Calculated properties

Calculations on tetragonal ordered SrSe₀.₈S₀.₂ (I4/mmm, no. 139) (at 600 kelvin) with r2SCAN+rVV10 yield a phonon thermal conductivity in the a direction inside one 100 nm grain of 3.9 W/m·K, a κL ∥ b (within one 100 nm grain) of 3.9 W/m·K and a c-axis κph within one 100 nm crystallite of 2.6 W/m·K.
With r2SCAN+U, we obtain for monoclinic Cu₂NiSnO₄ (P2/m, no. 10) (at 600 kelvin) a phonon thermal conductivity in the a direction inside one 100 nm grain of 3.9 W/m·K, a κL ∥ b (within one 100 nm grain) of 4.4 W/m·K and a c-axis κph within one 100 nm crystallite of 7.2 W/m·K.
With r2SCAN, we obtain for monoclinic SrCu(TeO₃)₂ (C2/c, no. 15) (at 600 kelvin) a phonon thermal conductivity in the a direction inside one 100 nm grain of 0.88 W/m·K, a κL ∥ b (within one 100 nm grain) of 1.6 W/m·K and a c-axis κph within one 100 nm crystallite of 1.2 W/m·K.
Calculations on triclinic Ba₃(PSe₄)(PO₄) (P-1, no. 2) (at 300 kelvin) with r2SCAN yield a phonon thermal conductivity in the a direction inside one 100 nm grain of 0.40 W/m·K, a κL ∥ b (within one 100 nm grain) of 0.48 W/m·K and a c-axis κph within one 100 nm crystallite of 0.32 W/m·K.
With r2SCAN, we obtain for YSc2N3 (Immm) (at 600 K) a phonon thermal conductivity in the a direction inside one 100 nm grain of 4.9 W/m·K, a κL ∥ b (within one 100 nm grain) of 3.9 W/m·K and a c-axis κph within one 100 nm crystallite of 3.6 W/m·K.
Calculations on spodiosite-type Ca₂(AsO₄)Cl (at 600 kelvin) with r2SCAN yield a phonon thermal conductivity in the a direction inside one 100 nm grain of 1.1 W/m·K, a κL ∥ b (within one 100 nm grain) of 1.7 W/m·K and a c-axis κph within one 100 nm crystallite of 1.2 W/m·K.
With r2SCAN, we obtain for Sr3P14 (P21/c) (at 600 K) a phonon thermal conductivity in the a direction inside one 100 nm grain of 0.45 W/m·K, a κL ∥ b (within one 100 nm grain) of 0.33 W/m·K and a c-axis κph within one 100 nm crystallite of 0.38 W/m·K.
With r2SCAN, we obtain for Y3C4 (P4/mnc) (at 600 K) (remark: metallic, and in good metals electrons carry most of the heat; the lattice part leaves out scattering by electrons, so may be too high) a phonon thermal conductivity in the a direction inside one 100 nm grain of 1.7 W/m·K, a κL ∥ b (within one 100 nm grain) of 1.7 W/m·K and a c-axis κph within one 100 nm crystallite of 1.3 W/m·K.
Calculations on triclinic Y₂Cu(SO₄)₂(TeO₃)₂ (P-1, no. 2) (at 300 kelvin) with r2SCAN yield a phonon thermal conductivity in the a direction inside one 100 nm grain of 2.3 W/m·K, a κL ∥ b (within one 100 nm grain) of 1.5 W/m·K and a c-axis κph within one 100 nm crystallite of 1.7 W/m·K.
Calculations on rhombohedral chromium germanium telluride (R-3, no. 148) (at 300 kelvin) with r2SCAN+rVV10 yield a phonon thermal conductivity in the a direction inside one 100 nm grain of 5.9 W/m·K, a κL ∥ b (within one 100 nm grain) of 5.9 W/m·K and a c-axis κph within one 100 nm crystallite of 0.69 W/m·K.
Calculations on Sr3SeS2 (P-3m1) (at 300 K) with r2SCAN+rVV10 yield a phonon thermal conductivity in the a direction inside one 100 nm grain of 5.4 W/m·K, a κL ∥ b (within one 100 nm grain) of 5.4 W/m·K and a c-axis κph within one 100 nm crystallite of 4.6 W/m·K.
With r2SCAN, we obtain for orthorhombic LaMg₂NbN₄ (Pmn2₁, no. 31) (at 300 kelvin) a phonon thermal conductivity in the a direction inside one 100 nm grain of 6.0 W/m·K, a κL ∥ b (within one 100 nm grain) of 2.8 W/m·K and a c-axis κph within one 100 nm crystallite of 4.6 W/m·K.